{"compound": "IrInS", "space_group": "Pmn2₁, #31", "method": "PET-OMat-S (machine-learned potential)", "Hill shear modulus [GPa]": 51.53, "modulus of elasticity (Hill average) [GPa]": 131.9, "ν (Hill average)": 0.280, "polycrystalline longitudinal sound velocity [km s⁻¹]": 4.136, "aggregate shear-wave velocity V_S [km s⁻¹]": 2.286, "Debye temperature Θ_D from the average sound velocity [K]": 284.0}
{"compound": "RbCdIrI₃BrCl₂", "space_group": "P1, #1", "method": "PET-MAD-S 1.6 (machine-learned potential)", "Hill shear modulus [GPa]": 5.75, "modulus of elasticity (Hill average) [GPa]": 15.29, "largest normal-mode wavenumber at the simulation cell's Brillouin-zone center [cm⁻¹]": 308.5, "enthalpy of mixing ΔH_mix from the C2 end members RbCdIrBr₄Cl₂ and RbCdIrI₄Cl₂ [meV per atom]": 1.057, "ν (Hill average)": 0.329, "polycrystalline longitudinal sound velocity [km s⁻¹]": 2.182}
{"compound": "Ba3Sr3P3I2Cl", "space_group": "Cm", "method": "PET-OMat-S (machine-learned potential)", "Hill shear modulus [GPa]": 14.81, "modulus of elasticity (Hill average) [GPa]": 37.33, "largest normal-mode wavenumber at the simulation cell's Brillouin-zone center [cm⁻¹]": 228.2, "enthalpy of mixing ΔH_mix from the R3m end members BaSrPCl and BaSrPI [meV per atom]": 12.3, "ν (Hill average)": 0.260, "polycrystalline longitudinal sound velocity [km s⁻¹]": 3.392}
{"compound": "Ir₃Si", "space_group": "I4/mcm, #140", "method": "PET-OMAD-S (machine-learned potential)", "Hill shear modulus [GPa]": 131.4, "modulus of elasticity (Hill average) [GPa]": 344.8, "stiffness matrix element C11 [GPa]": 503.2, "stiffness matrix element C12 [GPa]": 194.5, "stiffness matrix element C13 [GPa]": 205.3, "stiffness matrix element C33 [GPa]": 533.6}
{"compound": "HfPtCuIn", "space_group": "F4̄3m, #216", "method": "PET-OMat-S (machine-learned potential)", "Hill shear modulus [GPa]": 35.31, "modulus of elasticity (Hill average) [GPa]": 98.04, "stiffness matrix element C11 [GPa]": 161.4, "stiffness matrix element C12 [GPa]": 138.8, "stiffness matrix element C44 [GPa]": 72.05, "ν (Hill average)": 0.388}
{"compound": "Y₆SbO₁₂", "space_group": "R3̄, #148", "method": "SevenNet-l3i5 (machine-learned potential)", "Hill shear modulus [GPa]": 61.75, "modulus of elasticity (Hill average) [GPa]": 161.8, "stiffness matrix element C11 [GPa]": 224.6, "stiffness matrix element C12 [GPa]": 111.1, "stiffness matrix element C13 [GPa]": 92.71, "stiffness matrix element C33 [GPa]": 236.4}
{"compound": "Ni4AuCuSn2", "space_group": "Amm2", "method": "SevenNet-l3i5 (machine-learned potential)", "Hill shear modulus [GPa]": 30.04, "modulus of elasticity (Hill average) [GPa]": 84.07, "ν (Hill average)": 0.400, "polycrystalline longitudinal sound velocity [km s⁻¹]": 4.099, "aggregate shear-wave velocity V_S [km s⁻¹]": 1.677, "Debye temperature Θ_D from the average sound velocity [K]": 233.1}
{"compound": "K3NaN4Br2", "space_group": "Cm", "method": "PET-MAD-S 1.6 (machine-learned potential)", "Hill shear modulus [GPa]": 10.49, "modulus of elasticity (Hill average) [GPa]": 26.06, "ν (Hill average)": 0.242, "polycrystalline longitudinal sound velocity [km s⁻¹]": 3.533, "aggregate shear-wave velocity V_S [km s⁻¹]": 2.060, "Debye temperature Θ_D from the average sound velocity [K]": 236.1}